Calculated properties

An O atom (bonded to 2 In and 2 Ga; 3.64 Å from the defect) at an O vacancy (charge +2; the missing O was bonded to 2 In and 1 Ga; nearest metals In at 2.2 Å, Ga at 2.3 Å, In at 2.6 Å, In at 3.0 Å and Ga at 3.4 Å) in amorphous InGaZnO_x (In/Ga/Zn molar ratio 3/2/1) was studied in LAK on r2SCAN geometries (remark: such values missed their lab check; a learned potential made the glass), where its quadrupole coupling C_Q of ¹⁷O equals 2.89 MHz.
Within r2SCAN with a full core hole, an O atom (of a hydroxyl; neighbours In at 2.15 Å (which has 6 O), In at 2.24 Å (5 O), In at 2.36 Å (6 O); H at 1.065 Å; 1.06 Å from the defect) at interstitial H (charge +1; as a hydroxyl; nearest metals In at 2.6 Å, In at 2.6 Å, In at 2.7 Å, In at 2.8 Å and In at 2.8 Å) in non-crystalline In-Zn oxide of metal composition In:Zn = 1:1 (remark: such values missed their lab check; a learned potential made the glass; includes a lasting rearrangement of the glass) is found to have a shift of the onset of the O K-edge absorption (relative to the same atom without the defect) of 0.91 eV and a shift of the centroid of the O K-edge absorption (relative to the same atom without the defect) of 0.72 eV.
Within scalar-relativistic CCSD(T), the Ne–In pair (neutral atoms, isolated) (lowest potential curve found, separated-atom asymptote set to zero) (remark: not checked against measurements) is found to have an interaction energy (0.5 Å apart) of 974.6 eV, an interaction energy (0.6 Å apart) of 551.0 eV, an interaction energy (0.7 Å apart) of 330.3 eV, an interaction energy (0.8 Å apart) of 208.5 eV, an interaction energy (0.9 Å apart) of 136.4 eV and an interaction energy (1 Å apart) of 88.88 eV.
N(CH₃)₃* on the Ni-terminated δ-Ni₂Si(100) surface (axes b < a < c) was studied in rev-vdW-DF2, where its zero-point energy change on adsorption equals 0.07 eV, its net Bader charge on the adsorbate equals 0.10 e, its work function change on adsorption (one adsorbate per 1.05 nm²) equals -1.01 eV and its highest harmonic wavenumber of the adsorbate equals 3044 cm-1.